- orthorhombic MgB$_4$ in No. 62, (100) slab: r2SCAN+rVV10 surface formation energy 2.11 J/m^2
- orthorhombic YAu$_3$Ga$_2$ in No. 62, (011) slab: r²SCAN surface formation energy 1.00 J/m^2
- monoclinic NaBaBS$_3$ in No. 12, (110) slab: r2SCAN+rVV10 surface formation energy 0.51 J/m^2
- orthorhombic YNiO$_3$ perovskite, (100) slab: r²SCAN surface formation energy 1.59 J/m^2
- Heusler Co$_2$ZrSn, (111) slab: r²SCAN surface formation energy 2.20 J/m^2
- monoclinic TeBrCl in No. 14, (110) slab: r2SCAN+rVV10 surface formation energy 0.20 J/m^2
- monoclinic Ag$_2$Au$_2$In in No. 12, (112) slab: r²SCAN surface formation energy 0.77 J/m^2
- tetragonal Cu$_4$TiS$_4$ in No. 121, (001) slab: r2SCAN+rVV10 surface formation energy 0.50 J/m^2